SCAN run on BaSrSnGeN4 [I-4] (remark: doubtful: it includes the strain energy of another functional's geometry) finished: enthalpy of mixing ΔH_mix from the I-4 end members BaSrSn2N4 and BaSrGe2N4 = 17.21 meV per atom